{"compound": "NH₂/NH-terminated β-Si₃N₄(0001) (6.0 NH₂/nm², 6.0 NH/nm²)", "system": "etch step (*N)2(*NH)SnF + HF(g) → (*N)2SnF2···*NH2 (HF adding across the Sn-N back bond (to *NH); Sn in place of the reacting Si atom), 1.50 nm² surface cell", "method": "HSE06-D3(BJ)//r2SCAN+rVV10", "calculated E_gap (thin slab, incl. surface states, before reaction) [eV]": 4.31, "E_HOMO (slab, before reaction, vs. vacuum) [eV]": -5.14, "E_LUMO − E_vac of the slab before reaction [eV]": -0.82, "calculated energy gap Eg of the thin slab with its surface states after reaction, before product desorption [eV]": 4.42}
{"compound": "Si(111), with one H on each top Si atom", "system": "etch step (*Si)GeH2(OH) → *Si(OH) + GeH2(g) (GeH2 leaving), 1.15 nm² cell", "method": "HSE06-D3(BJ)//r2SCAN+rVV10", "remark": "its k-points omit Γ, so the gap may be too wide; the saddle covers only part of the step", "calculated energy gap Eg of the thin slab with its surface states at the transition state [eV]": 1.83}
{"compound": "α-quartz SiO2(0001) with 9.7 F per nm²", "system": "etch step (*O)SiF3 + COF2(g) → *OCOF + SiF4(g) (COF2 breaking the last Si-O back bond; once the site has reacted with 1 HF), 1.44 nm² cell", "method": "HSE06-D3(BJ)//r2SCAN+rVV10", "remark": "one edge is a state of the slab's back", "calculated E_gap (thin slab, incl. surface states, before reaction) [eV]": 7.74, "E_HOMO (slab, before reaction, vs. vacuum) [eV]": -10.19, "E_LUMO − E_vac of the slab before reaction [eV]": -2.46, "calculated electronic band gap of the thin slab model at the end of the step, including surface states, with any evolved gas removed [eV]": 7.53, "vacuum-referenced energy of the slab's highest occupied state after reaction and desorption of any volatile product [eV]": -10.04, "bottom of the slab's unoccupied states relative to vacuum at the end of the step, with any evolved gas removed [eV]": -2.51}
{"compound": "otherwise hydrogen-covered (0001) face of 4H-SiC", "system": "reaction CH3* + H* → CH2* + H2(g) (elimination from an adsorbed fragment; the group's H leaves with the other site's H, and its C atom bonds to that site) at two neighbouring top atoms (Si-CH3 and Si-H), 0.98 nm² supercell", "method": "HSE06-D3(BJ)//r2SCAN+rVV10", "remark": "its k-points omit Γ, so the gap may be too wide", "calculated energy gap of the unreacted thin slab including surface states [eV]": 3.76, "pre-reaction HOMO level of the slab relative to E_vac [eV]": -6.37, "vacuum-referenced LUMO level of the slab prior to the reaction [eV]": -2.62, "calculated band gap Eg of the thin slab with surface states at the transition-state geometry [eV]": 3.15, "calculated gap between the highest occupied and lowest unoccupied levels of the reacted thin slab (surface states included, any gaseous product removed) [eV]": 3.65, "vacuum-referenced highest occupied level of the reacted slab once any volatile product has desorbed [eV]": -6.31}
{"compound": "otherwise H-covered Si(001)-2×1", "system": "reaction SnCl2(g) → SnCl2* (addition to dangling bonds; the Sn atom bridges the two sites) at the two atoms of one dimer (bare Ge and bare Ge), 2.36 nm² cell", "method": "HSE06-D3(BJ)//r2SCAN+rVV10", "remark": "its k-points omit Γ, so the gap may be too wide", "calculated energy gap of the unreacted thin slab including surface states [eV]": 1.64, "pre-reaction HOMO level of the slab relative to E_vac [eV]": -5.48, "vacuum-referenced LUMO level of the slab prior to the reaction [eV]": -3.84, "calculated band gap Eg of the thin slab with its surface states in the product-adsorbed configuration [eV]": 2.32}
{"compound": "Ge(100)-(2×1), with one H on each dimer atom", "system": "etch step (*Ge)GeF3 + HF(g) + HF(g) → *GeH + GeF4(g) + HF(g) (HF breaking the last Ge-Ge back bond, with a second HF as the proton's relay; once the site has reacted with 2 HF), 1.28 nm² cell", "method": "r2SCAN+rVV10", "remark": "its k-points omit Γ, so the gap may be too wide; may include the relief of strain in an etched pit; other bonds change too", "calculated electronic band gap of the thin slab model at the end of the step, including surface states, with any evolved gas removed [eV]": 1.36}
{"compound": "clean AlN(112̄0) surface", "system": "reaction GaCl(g) → GaCl* (adsorption of a growth species), 1.07 nm² supercell", "method": "HSE06-D3(BJ)//r2SCAN+rVV10", "remark": "its k-points omit Γ, so the gap may be too wide", "calculated gap of the thin slab with its surface states (before adsorption) [eV]": 4.76, "highest occupied level of the slab (before adsorption, relative to vacuum) [eV]": -6.56, "lowest unoccupied level of the slab (before adsorption, relative to vacuum) [eV]": -1.80, "calculated gap of the thin slab with its surface states (with the molecule adsorbed) [eV]": 3.60, "highest occupied level of the slab (with the molecule adsorbed, relative to vacuum) [eV]": -6.17, "lowest unoccupied level of the slab (with the molecule adsorbed, relative to vacuum) [eV]": -2.57}
{"compound": "monoclinic ZrO₂ (1̄11) surface without adsorbates", "system": "etch step CH2F2(g) → CH2F (on 1 O) + F (on 1 Zr) (CH2F2 breaking its C-F bond), 1.33 nm² surface cell", "method": "HSE06-D3(BJ)//r2SCAN+rVV10", "calculated E_gap (thin slab, incl. surface states, before reaction) [eV]": 5.25, "E_HOMO (slab, before reaction, vs. vacuum) [eV]": -7.57, "E_LUMO − E_vac of the slab before reaction [eV]": -2.32, "calculated energy gap Eg of the thin slab with its surface states at the transition state [eV]": 4.92, "calculated energy gap Eg of the thin slab with its surface states after reaction, before product desorption [eV]": 5.25}
{"compound": "TiO₂(101) (anatase, clean surface)", "system": "etch step Br2(g) → Br (on 1 O) + Br (on 1 Ti) (Br2 breaking its Br-Br bond), 1.16 nm² surface cell", "method": "HSE06-D3(BJ)//r2SCAN+rVV10", "calculated E_gap (thin slab, incl. surface states, before reaction) [eV]": 4.04, "E_HOMO (slab, before reaction, vs. vacuum) [eV]": -8.58, "E_LUMO − E_vac of the slab before reaction [eV]": -4.54, "calculated energy gap Eg of the thin slab with its surface states at the transition state [eV]": 2.20, "calculated energy gap Eg of the thin slab with its surface states after reaction, before product desorption [eV]": 2.76}